First-principles data

* BaF12Ta2 (space group P1): r2SCAN+SOC spin splitting ΔEVB 4 meV, spin splitting ΔCB 19 meV, linear spin-splitting coefficient of the conduction band 0.08 eV Å
* C24H16HgMn2N4S6Sb2 (space group P-1): r2SCAN+rVV10 TCW -85 K
* Sr2Zn3In (space group Cm): r2SCAN plasma frequency ωp 3.50 eV, RMS Fermi velocity 5.15 ×10⁵ m/s, λ × ρ0 23.7 ×10⁻¹⁶ Ω m², minimum plasma frequency 2.64 eV, Drude plasma energy (maximum over directions) 4.11 eV, ρ × λ (best axis) 17.5 ×10⁻¹⁶ Ω m²
* Ca3SiO5 (space group Cm): r2SCAN band gap pressure coefficient 30.7 meV/GPa, calculated hydrostatic deformation potential of the gap (dE_g/dlnV) -2.75 eV, calculated slope of the minimum direct gap vs. ln(V/V0) -2.75 eV, bulk modulus 89.8 GPa
* Fe2WZn (space group Fm-3m): r2SCAN enthalpy of formation 0.12 eV per atom
* C8H8Cu3Na2O16 (space group P-1): HSE06 calculated Eg 3.49 eV
* Cu3NbS2Se2 (space group Cmm2): r2SCAN stiffness matrix element C11 82.4 GPa, stiffness matrix element C12 32.3 GPa, stiffness matrix element C13 15.9 GPa, stiffness matrix element C22 71.1 GPa, stiffness matrix element C23 15.5 GPa, stiffness matrix element C33 90.7 GPa
* ordered Mn2NiGe0.5Si0.5 (space group P-4m2): r2SCAN optical reflectivity R at 450 nm 49 %, optical reflectivity R at 550 nm 48 %, optical reflectivity R at 633 nm 54 %, optical reflectivity R at 650 nm 55 %
* K3InF6 (space group Pn-3): r2SCAN formation energy relative to the convex hull 19 meV/atom, cohesive energy Ec 4.00 eV per atom, theoretical density 3.19 g/cc
* Na3CoF6 (space group P21/c): r2SCAN+U minimum cobalt–fluorine bond distance d_min 1.91 Å, minimum sodium–fluorine bond distance d_min 2.20 Å
* Mn3RuTi4 (space group Pmmm): r2SCAN unscreened Drude plasma frequency ħω_p 4.35 eV, smallest principal value of unscreened ħω_p 3.50 eV, lowest bulk plasmon energy 10.04 eV, fraction of incident sunlight absorbed by an opaque specimen 43 %, T_vis of a 10 nm film 22 %, hyperbolic bandwidth 0.00 eV
* Al4CoRhY2 (space group Amm2): r2SCAN real part of the dielectric function at 633 nm -0.97, imaginary relative permittivity (2nk) at 633 nm 17